We ran PBEsol+U on the (100) facet of TiSiO$_4$ in #65 (9.5 Å film) (remark: doubtful: it includes the strain energy of another functional's geometry) and found that its surface energy per unit area is 0.97 J m⁻².

We ran PET-OMat-S (machine-learned potential) on rock-salt LuSe and found that its formation energy from the elements is -1.58 eV/atom.

When the magnesium gallium aluminum oxide Mg$_2$Ga$_3$AlO$_8$ in #166 is calculated with BLYP, the CBM effective mass is 0.31 m_e.

When the (010) facet of In$_2$Te$_2$S in #8 (4.3 Å film) is calculated with LDA, the electron affinity χ is 4.02 eV.

When Zn incorporated on the In sublattice in indium gallium selenide InGa$_3$Se$_4$ in #156 (1 in 4) is calculated with PBE+D3(BJ), the computed largest E$_g$ near the Fermi energy is 0.362 eV and the computed electronic gap between occupied and empty levels is 0.000 eV.

We ran PBEsol on a slab model of the (111) surface of intermetallic MgZr$_3$ (about 10 Å thick, with Sc for the outermost Mg) and found that its workfunction is 4.13 eV.

When half-Heusler SnAuMg is calculated with PBE, the DOS near E$_F$ (about ±0.4 eV) is 0.355 states/eV per atom.

We ran PBE+SOC on face-centered cubic Ru and found that its DOS near E$_F$ (about ±0.4 eV) is 1.139 states/eV per atom.

When the lithium silver fluoride LiAgF$_4$ in #14 is calculated with PBEsol, the formation energy from the elements is -1.69 eV/atom.

When Zn$_2$BeS$_2$Te in #44 is calculated with HSE06@PBE, the computed band gap E$_g$ is 2.23 eV.

We ran rev-vdW-DF2 on AlPN$_2$ in #12 and found that its formation energy from the elements is -0.63 eV/atom.

When the (100) facet of Zn$_5$S$_2$Se$_2$Te in #119 (4.0 Å film) is calculated with PBE, the surface energy per unit area is 0.24 J m⁻².

We ran r2SCAN on the (101) facet of potassium nickel selenide KNi$_2$Se$_2$ in #139 (11.1 Å film) and found that its workfunction is 4.32 eV.

We ran PET-OMAD-S+D3(BJ) (machine-learned potential) on the indium gallium nitride InGa$_3$N$_4$ in #8 and found that its volume per atom is 12.2 Å³ per atom.

We ran AM05 on TiSi in Cmmm (remark: doubtful: it includes the strain energy of another functional's geometry) and found that its formation energy from the elements is -0.65 eV/atom. When TiSi (Pnma) is measured, the formation enthalpy is -39.2 kcal/mol (298 K).

When Zr substituting for La in rhombohedral LaAlO3 in R-3c (1 in 8) is calculated with PBEsol, the unit-cell parameter a is 5.338 angstrom, the c-axis length is 13.08 angstrom, the average distance from the impurity site to the 12 nearest atoms is 2.606 angstrom and the ΔV$_{atom}$/V$_{atom}$ is -0.311 %.